Simulation summary

As2BaIn2 (P6_3/mmc, hexagonal) by r²SCAN+rVV10 -> shear modulus 30 GPa, Young's modulus 76 GPa
O6Ti2V (P4_2/mnm, tetragonal) by DFT (PBE) -> shear modulus 94 GPa, Young's modulus 239 GPa
Ca5Sb3 (Pnma) by r²SCAN+rVV10 -> shear modulus 28 GPa, Young's modulus 67 GPa
CaTiVO5 (Pmn21) by r2SCAN meta-GGA -> shear modulus 48 GPa, Young's modulus 120 GPa
FLiMo2S4 (P3m1, trigonal) by r²SCAN+rVV10 -> shear modulus 35 GPa, Young's modulus 86 GPa
Pt3V (Pm-3m, cubic) by DFT (PBE) -> shear modulus 108.7 GPa, Young's modulus 283 GPa
NiSc (Pm-3m, cubic) by r2SCAN meta-GGA -> shear modulus 49 GPa, Young's modulus 129 GPa
ThAs (Fm-3m) by r²SCAN+rVV10 -> shear modulus 51.6 GPa, Young's modulus 134 GPa
Al2As4Cs2Si (Ibam, orthorhombic) by r²SCAN+rVV10 -> shear modulus 22.4 GPa, Young's modulus 55 GPa
F3O3PTi (Pca2_1, orthorhombic) by r²SCAN+rVV10 -> shear modulus 11 GPa, Young's modulus 27 GPa
InNi4Y (F-43m, cubic) by DFT (PBE) -> shear modulus 53.2 GPa, Young's modulus 141 GPa
Ga2NiTb (Cmcm, orthorhombic) by DFT (PBE) -> shear modulus 46.9 GPa, Young's modulus 120 GPa